First-principles data

When monoclinic BaSrNH (space group P2_1/m, no. 11) is calculated with r²SCAN+rVV10, the magnetization M is 0.00 Bohr magnetons per atom.
We ran r²SCAN+D4 on orthorhombic AcGeTe4 (space group Pmn2_1, no. 31) and found that its lowest plasma frequency ωp along any direction is 0.23 eV, its free-carrier plasma frequency along the direction where it is highest is 5.91 eV, its root mean square Fermi velocity is 13.68 10⁵ m/s, its ρλ product is 31.9 10⁻¹⁶ Ω m², its best-axis resistivity scaling figure of merit ρ0 × λ is 20.3 10⁻¹⁶ Ω m² and its signed spin polarisation of the current (majority +, minority −) is 0.0 %.
When rhombohedral Th2SnN2S2 (space group R-3m, no. 166) is calculated with DFT (r2SCAN), the magnetization M is 0.00 Bohr magnetons per atom.
We ran DFT (r2SCAN) on monoclinic Sr2GeO4 (space group P2_1/c, no. 14) and found that its ΔHf is -2.75 eV atom⁻¹.
We ran DFT (r2SCAN) on Ti3Mo2Si3C (space group C2221) and found that its magnetization M is 0.00 Bohr magnetons per atom.
When tetragonal KAu2Bi (space group P4/nmm, no. 129) is calculated with r²SCAN+rVV10, the ΔHf is -0.20 eV atom⁻¹.
We ran r²SCAN+rVV10 on rhombohedral Ti3Mo3Ge2 (space group R32, no. 155) and found that its density is 7.88 g cm⁻³, its energy relative to the most stable decomposition products is 58 meV atom⁻¹, its cohesive energy (E_coh) is 5.54 eV atom⁻¹ and its density of states at the Fermi energy is 0.80 per eV per atom.
We ran DFT (r2SCAN) on rhombohedral BaH(BH4) (space group R3m, no. 160) and found that its ΔHf is -0.48 eV atom⁻¹.